Calculated properties

Crystal & Space group & Case & Theory & Density of states within about 0.2 eV of the Fermi level [states/eV per atom] \\
\hline
NiS2 & P63mc & - & HISS & 0.172 \\
V4TiC5 & R-3m & at 1.5 gigapascals & DFT (LDA) & 0.429 \\